DFT results

Q: What does AM05 give for RhPt2Cu2Ni3 (space group C2/m, monoclinic) (remark: doubtful: it includes the strain energy of another functional's geometry)?
A: The enthalpy of mixing ΔH_mix from the I4/mmm end members RhPt2Cu5 and RhPt2Ni5 is -9.183 meV atom⁻¹.